Computed values

formula	symmetry	measured	method	result
GeSb2Se4	R3m, #160	-	r²SCAN+rVV10	density 5.78 g/cm³; energy above competing phases 45 meV/atom; cohesive energy 3.15 eV/atom
Ir4Ru5	R-3m, #166	-	r²SCAN	density 17.02 g/cm³; energy above competing phases 34 meV/atom; cohesive energy 6.68 eV/atom; states at Fermi level 0.77 per eV per atom
Chevrel-phase Mo3S4	-	density 5.2 g/cm³ (X-ray density from lattice parameters)	r²SCAN	density 5.11 g/cm³; energy above competing phases 51 meV/atom; cohesive energy 4.89 eV/atom; states at Fermi level 0.58 per eV per atom
Ni2Pd13	P-1, #2	-	r²SCAN	density 11.43 g/cm³; energy above competing phases 12 meV/atom; cohesive energy 4.17 eV/atom; states at Fermi level 1.05 per eV per atom